a free-standing (100) film of 7 cation layers cut from polar orthorhombic (Pmn21) HfO2, indexed on a 3.4 × 5.1 × 3.8 Å cell, bare | one-shot HSE06 on r2SCAN+rVV10 orbitals and geometries (remark: not checked against measurements; it may have no barrier to the lower form; only metastable; the k-mesh can miss a band edge) | ionisation energy (mean of both faces) 6.34 eV | electron affinity (mean of both faces) 1.67 eV | computed band gap (counting any surface states) 4.67 eV